Calculated properties

crystal, symmetry, case, theory, remark, result, lab value
ZnF2, Fm-3m, -, HSE06+SOC, -, calculated electronic band gap 5.6 eV, ZnF2 (P42/mnm): band gap 7.0 eV
CoFeNi6, Fm-3m, -, PET-OMat-S (machine-learned potential), -, compression modulus 169 GPa, -
ZrTaGe2, Pmm2, "uniaxial [010] strain of -2.4%, laterally clamped", DFT-r2SCAN, -, average DOS within approximately ±0.2 eV of the Fermi level 0.439 states/eV per atom, -
IrCo3Si4, R3, "uniaxial [0001] strain of +2%, laterally clamped", SevenNet-0 (machine-learned potential), without LO-TO splitting, highest Γ-point phonon frequency 374 cm-1, -
Pb3C2Ge, I-4m2, -, DFT-PBE, -, D_calc 8.374 g/cm^3; nearest-neighbor distance averaged over all atoms 2.435 angstrom; a-axis lattice constant 3.942 angstrom; c lattice constant 18.33 angstrom; average distance from the Pb site to its first coordination shell 2.371 angstrom, -
CsCl-type VRu, -, (001) plane strained biaxially by +1%, WC, -, average DOS within approximately ±0.2 eV of the Fermi level 1.512 states/eV per atom; average Fermi velocity 3.164 10⁵ m/s, -
ordered MoS0.25Se1.75, Pm, "uniaxial [100] strain of +2%, laterally clamped", r²SCAN+D3(BJ), -, nearest-neighbor distance averaged over all atoms 2.499 angstrom; minimum first-shell distance around Mo 2.416 angstrom; longest Mo–neighbour distance in the first coordination sphere 2.554 angstrom, -
PtAgCuAl, Pmmm, "ε_[001] = +2.4%, uniaxial", DFT-PBE, -, average volume per atom 15 Å3/atom, -
Zr2SSe2Te, P3m1, "ε_[1-100] = -1%, uniaxial", PBE+D3(BJ), -, average transverse strain 0.369 %, -
In3AlGaAs5, Cm, -, HSE06@PBE, -, calculated electronic band gap 0.8 eV, -
CoNiGe2, Pmn21, (001) plane strained biaxially by +1%, DFT-PBE, -, a-axis lattice constant 3.440 angstrom; b lattice parameter 5.371 angstrom; c lattice constant 5.890 angstrom; D_calc 8.023 g/cm^3; nearest-neighbor distance averaged over all atoms 2.348 angstrom; minimum first-shell distance around Ni 2.337 angstrom, -
ZnAl, Fd-3m, lattice fixed to that of LiAl, DFT-r2SCAN, -, average DOS within approximately ±0.2 eV of the Fermi level 0.340 states/eV per atom; average Fermi velocity 13.61 10⁵ m/s, -
VNbO4, Cmmm, -1% biaxial strain in the (100) plane, DFT-PBE, -, average volume per atom 11 Å3/atom, -
Ga2AlP3, Imm2, +2.25% shear strain between [001] and [100], mBJ, -, calculated minimum direct band gap 2.775 eV, -
zincblende CdTe, F-43m, -, HSE06@PBE, -, calculated electronic band gap 1.3 eV, band gap 1.45 eV (cubic)
PbCdTe2, R3m, -, revPBE, -, ΔH_f -0.4 eV per atom, -
VMoS4, -, "2D sheet, lattice fixed to that of NbMoS4", LDA (VWN), -, average DOS within approximately ±0.2 eV of the Fermi level 0.491 states/eV per atom, -
HfZr3Mo2N6, P-3m1, -, DFT (LDA), -, average DOS within approximately ±0.4 eV of the Fermi level 0.420 states/eV per atom, -
GaPbTe, R-3m, (0001) plane strained biaxially by -1.5%, r²SCAN+rVV10, -, average volume per atom 31 Å3/atom, -
LiAgGeO3, Pmm2, -, DFT (LDA), doubtful: it includes the strain energy of another functional's geometry, ΔH_f -1.5 eV per atom, -
Ti2CdN2, P4mm, -, PET-OMAD-S (machine-learned potential), -, average volume per atom 16 Å3/atom, -
MoTe2, -, "2D sheet, +0.5% in-plane biaxial strain", DFT (LDA), -, conduction band minimum below the vacuum level 4.0 eV, -
Rb4MnNi3F12, R-3m, -, PBE+U, -, average volume per atom 16 Å3/atom, -
ZrPtGe, F-43m, -, DFT-PBE, -, compression modulus 145 GPa, -
Ga4TeSe2S, P3m1, -, PBE+D3(BJ), -, direction-averaged hole mass m_h (harmonic mean) 0.263 m₀; arithmetic mean of the Voigt and Reuss shear moduli 18.58 GPa; E_Hill 46.50 GPa; second-order elastic constant C11 88.74 GPa; second-order elastic constant C12 23.11 GPa, -
PbBr2, Cmce, "(001) biaxial strain, ε_∥ = +1%, ε_⊥ = 0", rev-vdW-DF2, -, nearest-neighbor distance averaged over all atoms 3.059 angstrom; minimum first-shell distance around Pb 3.059 angstrom; longest Pb–neighbour distance in the first coordination sphere 3.069 angstrom, -
CdHg2Zn2S5, Imm2, (010) plane strained biaxially by -1.5%, mBJ, -, direction-averaged hole mass m_h (harmonic mean) 0.582 m₀, -
TiMoRu2, P4/mmm, on the lattice of TiNbRu2, DFT-PBEsol, without LO-TO splitting, highest Γ-point phonon frequency 272 cm-1, -
ZnHgSTe, R3m, -, PET-OMAD-S (machine-learned potential), -, arithmetic mean of the Voigt and Reuss shear moduli 18.72 GPa; E_Hill 50.22 GPa; second-order elastic constant C11 84.73 GPa; second-order elastic constant C12 38.42 GPa; second-order elastic constant C13 34.05 GPa; second-order elastic constant C33 92.10 GPa, -
In4TeSe2S, P3m1, -, PBE+D3, -, calculated minimum direct band gap 0.256 eV, -
CO2, P43212, -, DFT-PBE, -, D_calc 3.111 g/cm^3; nearest-neighbor distance averaged over all atoms 1.380 angstrom; a-axis lattice constant 4.075 angstrom; c lattice constant 5.659 angstrom; average distance from the C site to its 4 nearest neighbors 1.405 angstrom, "CO2 (solid, Pa-3): density 1.53 g/cm³"
HfSiN2O, P21, -, DFT-r2SCAN, -, ΔH_f -2.0 eV per atom, -